{"formula": "ZnO", "case": "H_O defect", "xc": "HSE06", "distance from the H atom to its nearest neighbour, Zn (charge +1) [Å]": 2.01, "displacement of the H atom from the lattice site (charge +1) [Å]": 0.02}